Simulation summary

monoclinic Ac1 K2 Se4 U1 [P2/m] / r²SCAN+rVV10 / U–Se nearest-neighbor distance: 2.99 angstrom / Ac–Se nearest-neighbor distance: 3.09 angstrom / K–Se nearest-neighbor distance: 3.28 angstrom
tetragonal Ga3 In1 Pt4 Y2 [P-4m2] / r²SCAN / number of 5p electrons per indium atom in filled states: 2.2 / centre of gravity of the occupied In 5p states with respect to the Fermi energy: -3.85 eV / number of 4s electrons per gallium atom in filled states: 1.2 / centre of gravity of the occupied Ga 4s states with respect to the Fermi energy: -7.15 eV / number of 4p electrons per gallium atom in filled states: 2.3 / centre of gravity of the occupied Ga 4p states with respect to the Fermi energy: -3.61 eV
orthorhombic Pd14 Pt1 Se1 [Amm2] / r²SCAN / ħω_p: 2.66 eV / Fermi velocity vF (rms): 1.76 ×10⁵ m/s / ρ0 × λ: 14.0 ×10⁻¹⁶ Ω m² / plasma frequency along the direction where it is lowest: 2.10 eV / largest intraband plasma frequency: 2.94 eV / ρλ product along the best axis: 11.8 ×10⁻¹⁶ Ω m²
Fe2Ti3Nb(PO4)6 [P1] / r²SCAN+U / band gap pressure coefficient: 6.0 meV/GPa / calculated band-gap deformation potential dE_g/d ln V: -0.81 eV / calculated volume deformation potential of the minimum direct band gap: -0.76 eV / fractional change in magnetic moment per fractional change in volume: 0.08 / K: 135 GPa